trigonal ordered Sc0.5Al0.5N (space group P3m1), at p = 5 GPa; HSE06 hybrid DFT; calculated E_gap: 4.5 eV